Calculated properties

## free-standing Hf$_{0.5}$Zr$_{0.5}$O$_2$ slab (parent phase: polar orthorhombic Pca21, orientation: (001), cation layers: 4), in-plane cell relaxed, areas from the as-cut cell, no adsorbates, polar axis along [001], Hf and Zr on alternating planes, faces identified by the as-cut polarization
HSE06 on r²SCAN+rVV10 geometries results
remark: not checked against measurements; the film left that phase as it relaxed, and what it became depends on the search; the k-mesh can miss a band edge
ionisation energy (polarization's positive face): 9.20 eV
ionisation energy (polarization's negative face): 9.20 eV
electron affinity (polarization's positive face): 3.13 eV
electron affinity (polarization's negative face): 3.13 eV
calculated band gap (counting any surface states): 6.1 eV

## freestanding (001)-oriented tetragonal HfO$_2$ (P42/nmc) thin film with a thickness of 6 cation layers, indices w.r.t. 3.6×3.6×5.2 Å cell, 1×2 in-plane repeat, clean
r²SCAN+rVV10 results
remark: the same calculation in HSE06 missed its lab check; it may have no barrier to the lower form; only metastable; the k-mesh can miss a band edge
ionisation energy (from the bulk band edge, mean of both faces): 8.32 eV